First-principles data

When CH3CH on the (111) surface of copper is calculated with rev-vdW-DF2, the total net Bader charge summed over the adsorbate atoms is -0.39 e, the change in work function due to adsorption of one adsorbate per 0.9 nm² is -0.43 eV and the top harmonic vibrational frequency of the adsorbed species is 2988 cm⁻¹.
When F on O's site next to a vacancy of O in α-quartz SiO2 in P3221 (charge 0, spin 1/2, about C1 symmetry, nucleus: O with 2 Si at 1.61 Å, 3.47 Å from the atom with the most spin) is calculated with DFT-HSE06, the oxygen-17 hyperfine interaction tensor eigenvalue closest to zero is -8.35 MHz, the intermediate-magnitude principal value of the ¹⁷O hyperfine tensor is -8.41 MHz, the largest-magnitude principal value of the ¹⁷O hyperfine tensor is -17.2 MHz and the core correction A_1c to the ¹⁷O Fermi-contact hyperfine coupling is 2.04 MHz.
When Al on Hf's site in a stack of monoclinic HfO2(010) between TiN(001) electrodes with 7.5 more O per nm² (N = 9.4×10¹³ cm⁻², m-HfO2 site coordinated to 7 O, 3.4 Å from the electrode's outermost plane at interface 1) is calculated with DFT-r2SCAN (remark: one site in one model; the defect moves or rebonds away from this site; includes a wider rearrangement of the stack; another form of the defect shifts it differently; only its sign was checked against measurements), the ΔΦ_e, positive for increasing effective work function is 0.07 eV.
When C_Hf in HfZrO4 in Cmmm, #65 (using elemental reference phases for the atomic chemical potentials) is calculated with rev-vdW-DF2 with HSE06 band edges (remark: not checked against measurements), the defect formation enthalpy with the Fermi energy at midgap is 9.29 eV and the equilibrium charge state for a mid-gap Fermi level is 0.00 e.
When the gas-phase DEA channel InCl2(OH) + e⁻ → InCl2 + OH⁻ is calculated with r²SCAN-D4//ωB97X-D3(BJ) (remark: not checked against measurements), the 0 K thermochemical threshold energy is 1.71 eV.
We ran rev-vdW-DF2 on the ring-opening step cyclo[CCHCHCHCH]* -> CHCHCHCHC* on the Ru(0001) surface (remark: this method missed its lab check) and found that its forward barrier E_a,fwd, referenced to the adsorbed reactant is 0.58 eV.
When Cu_Be in α-BeO is calculated with DFT-r2SCAN (remark: this charge state isn't settled), the minimum Cu–O interatomic distance in charge state +2 is 1.81 angstrom and the Cu displacement from the ideal lattice site, charge state +2 is 0.29 angstrom.
When AlClF/Al3Ti(110) (Al-terminated) is calculated with rev-vdW-DF2 (remark: this method missed its lab check), the reaction energy to form it from solid aluminum and gaseous HCl, HF and H2 is -3.67 eV.
When interstitial O in amorphous Ga-Zn oxide (Ga:Zn = 1:1) (at a site where it rests at charge 0 as a peroxide ion, with O bonded to Zn at 2.02 Å, Ga at 2.04 Å, Zn at 2.25 Å, and O bonded to Zn at 1.99 Å, Zn at 2.02 Å) is calculated with HSE06 (relaxed in HSE06) (remark: a learned potential made the glass; not checked against measurements, and a related check on crystals missed; one site in one model), the E_CBM - E(0/−) is 1.12 eV, the E_CBM - E(−/2−) is 1.84 eV, the E(0/2−) - E_VBM is 1.71 eV, the acceptor ionization energy (0/−) is 2.07 eV and the E(−/2−) - E_VBM is 1.35 eV.
When TiI4 on beta-Si3N4 (0001) having 6.0 NH2/nm² plus 6.0 NH/nm² (molecular adsorption, coverage 0.67 nm⁻²) is calculated with r²SCAN+rVV10 (remark: not checked against measurements; a bond of the surface opens), the E_ads (negative for stable adsorption) is -0.86 eV.
We ran ωB97M-V/SMD//B3LYP-D4 on the intermediate in the aqueous cleavage of the Si-N bond of Si(OH)3-NHBH2 (a cluster model of SiBN) by water (3 further explicit waters, in pure water, associative path; at this point: adduct) and found that its Wiberg bond index of the Si–N bond to the leaving group is 0.56, its IAO atomic charge at the Si centre is 1.84 e and its leaving-nitrogen IAO charge is -0.91 e.
We ran ωB97M-V//ωB97X-D3(BJ) on the gas-phase dissociation FeCpH⁻ → FeCp + H⁻ (remark: not checked against measurements; a ground state's spin is unsure) and found that its E_diss at 0 K is 3.34 eV.